Simulation summary

DFT-r2SCAN gives TaNbSn (I4/mmm) a ΔH_f of -0.05 eV per atom. DFT-r2SCAN predicts that Li₈Zr₅S₁₄ (C2/m, No. 12) has a ΔH_f of -1.72 eV per atom. r²SCAN with the coupling to phonons predicts that Rb2Nb4O5F2 (I4/mmm) has a r2SCAN Sommerfeld coefficient of 5.69 mJ/(mol K²). r²SCAN+rVV10 gives CaTlPbBi (Pmmm) a ΔH_f of -0.44 eV per atom. DFT-PBEsol predicts that CaPtGe (P-6m2) has a net magnetic moment μ of 0.00 μ_B/atom. DFT-r2SCAN gives BaAgCuS₂ (P3m1, No. 156) a mean atomic volume of 22.4 Å3/atom. DFT-PBEsol gives Th₂AgSi₃ (P6̄m2, No. 187) a bulk resistivity at room temperature of 15.6 μΩ·cm. DFT-r2SCAN predicts that ScOI (Pmmn) has a lightest principal electron mass of 0.74 m_e, a DOS effective mass of electrons m_de of 2.78 m_e, an energy separation to the next conduction band at the CBM of 0.72 eV, a closest approach in energy of the next band to the lowest conduction band in the vicinity of the CBM of 0.64 eV, a smallest principal effective mass of holes of 0.37 m_e and a hole density-of-states effective mass of 3.76 m_e. r²SCAN+rVV10 gives KMn₂SbSe (I4mm, No. 107) an electron effective mass of 1.32 m_e. a learned potential, quasi-harmonic to first order, on a structure that the potential relaxed and DFT didn't predicts that Ca₂MgNi₃N₃ (Amm2, No. 38) has a direction-averaged linear CTE at 300 K (MLIP) of 7.0 ppm/K, a linear thermal expansivity α averaged over 300–1000 K with a machine-learned force field of 8.5 ppm/K, a Grüneisen parameter γ at 300 K (MLIP) of 0.95, an α_V K_T (300 K, ML potential) of 2.18 MPa/K, an axial thermal expansivity along a at T = 300 K using a machine-learned force field of 2.8 ppm/K and a linear thermal expansion coefficient along the b axis at 300 K from a machine-learned potential of 5.5 ppm/K. DFT-PBEsol predicts that SrZn₂ (P6/mmm, No. 191) has a calculated band gap E_g of 0.00 eV. r²SCAN+rVV10 predicts that Li2Hg3PbBi4 (P4/mmm) has a ΔH_f of -0.12 eV per atom.